| compound | case | functional | remark | result |
|---|---|---|---|---|
| W_Ga-H complex near the a-SiO₂/a-InGaZnO₄ interface | 2.7 Å into the amorphous InGaZnO4 from interface 1 | HISS | one site in one model; one charge is only metastable; the glass itself may hold the carrier; the passivant doesn't stay bonded at the defect; includes a wider rearrangement of the stack; an unsure charge correction; its depth differs with its charge; not checked against measurements | E_t − E_v (+4/+1), a-InGaZnO₄ 3.57 eV |
| O_i near the a-HfO₂/a-InGaZnO₄ interface | 6.9 Å into the amorphous InGaZnO4 from interface 2, bonded to 1 In + 1 O + 1 Zn at charge 0, bonded to 1 Ga + 3 Zn at charge -2 | TASK | one site in one model; the glass itself may hold the carrier; includes a wider rearrangement of the stack; the defect moves or rebonds away from this site; not converged with the cell's size; its depth differs with its charge; the same calculation in HSE06 missed its lab check | E_t − E_v (0/-2), a-InGaZnO₄ 0.73 eV |
| defect complex of an oxygen vacancy and an added sulfur atom near the a-Al₂O₃/a-InGaZnO₄ heterointerface | 0.6 Å into the amorphous Al2O3 from interface 1 | TASK | one site in one model; a metastable level in HSE06; the glass itself may hold the carrier; includes a wider rearrangement of the stack; the same calculation in HSE06 missed its lab check | E_t − E_v (+1/0), a-InGaZnO₄ 0.48 eV |